hydroxylated (101) face of α-cristobalite SiO2 with 4.9 OH nm⁻² present as single silanols, band of the bend of CH bonded to two C and Ru (mixed with the C-C stretch of CH bonded to two C and Ru; the 4th highest in wavenumber of 6 such; 2 modes per cell) at the reacting site after the step O-H* + RuCpEt(CO)2 → O-Ru(C5H5)(CO)2* + C2H6, 1.6 nm² supercell
functional: r2SCAN+rVV10
remark: not checked against measurements; the product may have lower forms
infrared intensity I_⊥ (per cell, field perpendicular to the surface plane): 4.7 km/mol